DFT results

| crystal | symmetry | functional | calculated band gap Eg [eV] |
|---|---|---|---|
| δ-YH2 | Fm-3m | PBEsol | 0.00 |